DFT results

bare Ru(0001) surface relative to amorphous HfO2 with 6.7 OH nm⁻², initial uptake of bis(ethylcyclopentadienyl)ruthenium after the inhibitor acetylacetone (enol) (100 Pa; a full layer wherever it stays), precursor at 10 Pa by transition-state theory on r2SCAN+rVV10 (no better than guessing on published processes) (remark: this method missed its lab check on sticking probabilities; first steps on ideal surfaces, not a film's selectivity; one patch of a glass that a learned potential made; this approach missed its lab check on selectivity; uptake on HfO2 is rough; uptake on Ru(0001) is rough) -> decadic logarithm of the uptake rate ratio r(Ru(0001))/r(HfO2) at 150 °C 47.2, decadic logarithm of the uptake rate ratio r(Ru(0001))/r(HfO2) at 250 °C 38.2, decadic logarithm of the uptake rate ratio r(Ru(0001))/r(HfO2) at 350 °C 32.1